ωB97M-V/SMD//B3LYP-D4 predicts that the fourth transition state in the aqueous oxidation of the Cd-Te bond of Cd(OH)(H2O)2-TeH (a cluster model of CdTe) by Br2 (3 further explicit waters, etchant at 1 mol/L, multistep oxidation; at this point: Cd-Br forms and Cd-Te breaks) (remark: the vibrations don't confirm a saddle) has an IAO partial charge of the central Cd of 1.52 e, an intrinsic atomic orbital (IAO) charge of the departing tellurium of 0.30 e and a forming-bond Cd–Br Wiberg index of 0.21.